When YNi3Cu9 (space group C2/m, monoclinic) is calculated with DFT (r2SCAN), the distance between the nearest nickel and copper atoms is 2.38 Å, the Cu–Cu nearest-neighbor distance is 2.39 Å and the distance between the nearest yttrium and copper atoms is 2.92 Å. We ran DFT (r2SCAN) on NiPd5As4 (space group C2/m, monoclinic) and found that its color coordinate L* is 81, its a* coordinate in CIELAB color space is 1, its yellowness (b*) is 6 and its CIELAB chroma C* is 7. When Y6BiSe3S2 (space group C2/m) is calculated with DFT (r2SCAN), the interband contribution to ε2 at 0.5 eV is 59, the interband contribution to ε2 at 0.75 eV is 47, the interband contribution to ε2 at 1 eV is 22, the interband contribution to ε2 at 1.25 eV is 13, the interband contribution to ε2 at 1.5 eV is 7.6 and the interband contribution to ε2 at 2 eV is 4.5. We ran r2SCAN+rVV10 on PbN2S2 (space group P2_12_12_1, orthorhombic) and found that its V/N is 20 A^3/atom.